Simulation summary

With r2SCAN, we obtain for a (100)-oriented surface of Hg4SeS3 [C2, no. 5] a surface energy of 0.23 J/m².
With r2SCAN, we obtain for a (110)-oriented surface of Hf3Sb [I-4, no. 82] a surface energy of 1.51 J/m².
Calculations on HfCl4 [P2/c, no. 13] (start: r²SCAN) with GW (G0W0 from r2SCAN) yield a computed band gap of 6.98 eV.
Calculations on a (211)-oriented surface of TiRh2Be [Fm-3m, no. 225] with r2SCAN yield a surface energy of 2.79 J/m².
Calculations on Fe5RhAl6 [P2/m, no. 10] with r2SCAN yield a volume of 12.6 Å³ per atom.
Calculations on Zr2TaC2 [Pmmm, no. 47] with r2SCAN yield a net magnetic moment of 0.00 μB per atom.
With r2SCAN+rVV10, we obtain for a (11-20)-oriented surface of ZnInSbSe [R3m, no. 160] a surface energy of 0.34 J/m².
With r2SCAN, we obtain for NaAs [P212121, no. 19] a density of 3.37 g/cm³, an energy above competing phases of -23 meV/atom and a cohesive energy of 2.49 eV/atom.